Simulation summary

C atom in an interstitial site of the asymmetric 70° (10 -6 -4 1)/(8 -6 -2 -9) GB in hcp Ru, site no. 19 of 94 in order of increasing energy from a machine-learning potential, 0.99 solutes per nm² by r²SCAN => shortest carbon-ruthenium distance 1.96 Å, net Bader charge of the C solute atom -0.81 e, Voronoi cell volume of the C solute 10.1 Å3